{"formula": "bare Co(0001) slab", "case": "C atom (in CH3Zn; bonded to 3 H and Zn) of reacted ZnMe2 (split into CH3Zn (on Co) and CH3 (on Co)), adsorbed at an areal density of 1.19/nm²", "xc": "r2SCAN+rVV10", "remark": "other products may be lower", "internuclear distance of the carbon-hydrogen bond [Å]": 1.09, "internuclear distance of the carbon-zinc bond [Å]": 1.94, "height along the surface normal, measured from the adsorbate-free slab's topmost heavy atom [Å]": 4.0}
{"formula": "bare W(110) slab", "case": "C atom (bonded to H, O and C, and to 2 W of the surface) of intact adsorbed benzaldehyde, adsorbed at an areal density of 0.88/nm²", "xc": "r2SCAN+rVV10", "internuclear distance of the carbon-hydrogen bond [Å]": 1.11, "internuclear distance of the carbon-oxygen bond [Å]": 1.38, "d(C–C) [Å]": 1.46, "min. C-W bond length (to surface) [Å]": 2.33, "max. C-W bond length (adsorbate-substrate) [Å]": 2.72, "height along the surface normal, measured from the adsorbate-free slab's topmost heavy atom [Å]": 2.0}
{"formula": "(2×2)-O/Ru(0001) (0.25 ML, hcp hollow)", "case": "C atom (in CH3; bonded to 3 H, and to Ru of the surface) of reacted ZnMe2 (split into CH3Zn (on Ru) and CH3 (on Ru)), adsorbed at an areal density of 0.99/nm²", "xc": "r2SCAN+rVV10", "remark": "other products may be lower", "internuclear distance of the carbon-hydrogen bond [Å]": 1.09, "r(C_ads–Ru_surf) [Å]": 2.13, "height along the surface normal, measured from the adsorbate-free slab's topmost heavy atom [Å]": 0.9}
{"formula": "hydroxylated anatase TiO2(001), with 4.7 terminal OH per nm²", "case": "C atom (in C7H18NSi, which has no bond to the surface; bonded to 2 H, N and C; one of 2 alike) of reacted trimethyl(pyrrolidino)silane (turned into C7H18NSi (with H from the slab, with no bond to the surface)), coverage 0.78 per nm²", "xc": "r2SCAN+rVV10", "remark": "the real surface's full reconstruction is left out; other products may be lower", "internuclear distance of the carbon-hydrogen bond [Å]": 1.09, "internuclear distance of the carbon-nitrogen bond [Å]": 1.51, "d(C–C) [Å]": 1.52, "height along the surface normal, measured from the adsorbate-free slab's topmost heavy atom [Å]": 2.3}